When MgNiCuZn (F-43m) is calculated with PET-OMat-S (machine-learned potential), the formation enthalpy is -0.15 eV per atom.
When BaSi₂ (I4₁/amd) is calculated with SCAN (remark: doubtful: it includes the strain energy of another functional's geometry), the formation enthalpy is -0.33 eV per atom. In experiments on BaSi2 (Pnma), the formation enthalpy is -36.6 kcal/mol (298 K).
When Be2Cu (Fd-3m) is calculated with SCAN, the formation enthalpy is -0.20 eV per atom.
When Rb₂HfBr₆ (I4/m) is calculated with TM (remark: doubtful), the formation enthalpy is -1.88 eV per atom.
When CaSnF₆ (Fm3̄m) is calculated with LDA, the formation enthalpy is -3.25 eV per atom.
When BaPdZn₂Si (I4mm) is calculated with PBEsol, the formation enthalpy is -0.43 eV per atom.
When SrCd₂O₃ (Cmmm) is calculated with HSE06, the formation enthalpy is -1.41 eV per atom.
We ran PBEsol on Mg₃RhCu₂ (P4/mmm) and found that its formation enthalpy is -0.20 eV per atom.
When AlScCu₂O₂Te₂ (P4mm) is calculated with PBEsol, the formation enthalpy is -1.36 eV per atom.
When RbMnSe₂ (I4̄m2) is calculated with r2SCAN+rVV10, the formation enthalpy is -0.99 eV per atom.
We ran OFR2 on H₂Sb₂ZrO₆ (P3̄m1) (remark: doubtful: it includes the strain energy of another functional's geometry) and found that its formation enthalpy is -1.37 eV per atom.
When Zn3Zr2TiN6 (C2/m) is calculated with PBEsol, the formation enthalpy is -0.89 eV per atom.
When Ba3Ca (Fm-3m) is calculated with HSE06, the formation enthalpy is 0.03 eV per atom.
We ran r²SCAN on ordered InGaGeTe₂.₅Se₀.₅ (Amm2) and found that its formation enthalpy is -0.20 eV per atom.
When CsCl-type FeSi is calculated with MS-PBEl, the formation enthalpy is -0.46 eV per atom. When FeSi (P213) is measured, the formation enthalpy is -78.659 kJ/mol (298 K).
When SbInO₃ (Pnma) is calculated with HSE06, the formation enthalpy is -1.32 eV per atom.